DFT results

crystal, symmetry, theory, result
C₁₀H₁₃NO, #4, r2SCAN+rVV10 shifted to the HSE06 gap, n_∞ 1.69; high-frequency dielectric constant 2.86; index of refraction n for 589 nm light 1.73; long-wavelength Δn 0.158; birefringence at 589 nm 0.178; reciprocal dispersive power 26
NaTlFe2I8, C2/m, r2SCAN+U+rVV10, effective electron mass in the b direction 14 m₀; electron effective mass at 12° from [101] 22 m₀; electron effective mass at 22° from [101̄] 34 m₀